First-principles data

DD-PBE0 on HSE06 geometries predicts that the N_O–Sn_Si complex in low quartz (silicon(IV) oxide) (charge 0, spin 1/2, about C1 symmetry, nucleus: O with 2 Si at 1.61 Å, 3.01 Å from the atom with the most spin) has a ¹⁷O isotropic hyperfine coupling constant of -2.04 MHz, an anisotropic ¹⁷O hyperfine coupling constant b (A∥ = a + 2b) of -0.90 MHz, a ¹⁷O quadrupolar coupling constant C_Q of -5.68 MHz and a net spin within the atom's Voronoi cell of 0.004 electrons.
r²SCAN on HSE06 geometries predicts that the In_Hf–v_O complex in monoclinic hafnium(IV) oxide (P21/c, no. 14) (charge -2, spin 1/2, on the O site with 3 Hf at a mean 2.08 Å, about C1 symmetry, nucleus: O with 3 Hf at 2.04 to 2.14 Å, 3.78 Å from the atom with the most spin) (remark: in a test radical the isotropic part was over 25% off the all-electron value) has a ¹⁷O isotropic hyperfine coupling constant of -10.1 MHz and an anisotropic ¹⁷O hyperfine coupling constant b (A∥ = a + 2b) of -1.23 MHz.
r²SCAN on HSE06 geometries predicts that the Si_Al–H_i complex in alpha-aluminum(III) oxide (R-3c, no. 167) (charge -1, spin 1/2, about C3 symmetry, nucleus: O with 1 Si at 1.80 Å and 3 Al at 1.87 to 1.96 Å, 1.8 Å from the atom with the most spin, mean of 3 alike) (remark: in a test radical the isotropic part was over 25% off the all-electron value) has a ¹⁷O isotropic hyperfine coupling constant of -101 MHz and an anisotropic ¹⁷O hyperfine coupling constant b (A∥ = a + 2b) of -10.6 MHz.